GeSi7 (Pmm2)
functional: PET-OMAD-S (machine-learned potential)
lowest optical phonon at the zone centre (negative if imaginary): 100.0 cm⁻¹

VTaTiSi6 (P2)
functional: PET-MAD-S 1.6 (machine-learned potential)
lowest optical phonon at the zone centre (negative if imaginary): 145.9 cm⁻¹

GeSi3 (Imm2), +1% isotropic strain within the (010) plane
functional: Tersoff (force field)
lowest optical phonon at the zone centre (negative if imaginary): 130.6 cm⁻¹

GeSiO4 (Cmmm), +1.5% biaxial strain in the (001) plane
functional: revPBE+D3(BJ)
lowest optical phonon at the zone centre (negative if imaginary): 173.2 cm⁻¹